| crystal | method | result |
|---|---|---|
| (112̄3) grain boundary in ruthenium with oxygen occupying interstitial position 1 | r2SCAN (VASP, on a learned potential's structure, coarse mesh) | ΔE_seg per defect -1.85 eV; grain-boundary energy γ_GB 0.837 J m⁻² |
| Si diffusion step along Si(0)-Si(II)-O at the Si(001)-SiO₂ boundary strained by +1.4% (structure B, entry 46, 2.34 Å Si-Si bond, 150° Si-O-Si angle) | hybrid DFT (HSE06) | E_f (relative to the atom in c-Si) 4.55 eV; total-energy change for the migration step -0.860 eV; hopping barrier 0.361 eV |
| O₂ on a Rh monolayer on Ru(0001) with 1/2 ML of preadsorbed O | r2SCAN (our DFT code) | O₂ dissociation barrier height 0.32 eV; O₂ dissociative adsorption energy E_ads -1.69 eV; surface work function φ prior to O₂ adsorption 6.00 eV |
| substitutional sulfur impurity at the Si₀.₅Ge₀.₅/amorphous Ti₀.₅₀(Si,Ge)0.50 junction (sample 19, atomic plane 1, germanium site 4, adjacent to 2 titanium, 2 germanium and 1 silicon atoms) | PET-MAD (a learned potential, unrelaxed) | segregation energy relative to the bulk -1.66 eV |
| C hopping along CH2(for O)-Si⁴⁺-CH2(for O) at a Si(110)/SiO2 interface, model D (around 25: Si-O-Si 141° and 127°) | r2SCAN (CP2K, on a learned potential's structure) | total-energy change for the migration step 0.912 eV; hopping barrier 4.08 eV |
| oxygen adsorbed on Ir(111) after dosing 3 L O₂ at 350 K | kinetic Monte Carlo on PET-MAD (a learned potential) | oxygen coverage 0.53 ML |
| wide sample 7 of the contact of amorphous Ti₀.₅₀Si₀.₅₀ on silicon with Si replaced by B at plane 4, site 8 (4 Si neighbours) | HSE06 + spin-orbit coupling | segregation energy relative to the bulk -0.656 eV; shift in the Schottky barrier for electrons 0.378 eV |
| oxygen adsorbed on Ru(0001) after dosing 30 L O₂ at 200 K | kinetic Monte Carlo on the mean of r2SCAN and BEEF-vdW | oxygen coverage 0.78 ML |
| H₃Sn–NH₂ bond insertion by SnH(OH) | CCSD(T) (PySCF, jul-cc-pV(D+d)Z) | insertion TS energy relative to isolated reactants 8.91 kJ/mol; Δ_rE -76.46 kJ/mol |
| Se_Si on the film side of the a-Ti₀.₅₀(Si,Ge)0.50/Si₀.₅Ge₀.₅ interface (sample 21, site 5, coordination: 7 Ti + 1 Ge) | HSE06 + spin-orbit coupling | segregation energy relative to the bulk -2.67 eV; shift in the Schottky barrier for electrons 0.102 eV |
| Σ9(221) grain boundary in Cu with C in hole 1 and C in hole 3 and its roomy atom taken out and its tight atom taken out | PET-MAD (a learned potential) | ΔE_seg per defect -0.249 eV; grain-boundary energy γ_GB 2.03 J m⁻²; grain boundary expansion 1.48 angstrom |
| C diffusing via O-Si⁴⁺-O in a-SiO₂ (model C, site 72, Si-O-Si bond angles of 135° and 128°) | PET-MAD (a learned potential) | total-energy change for the migration step 0.0633 eV; hopping barrier 2.69 eV |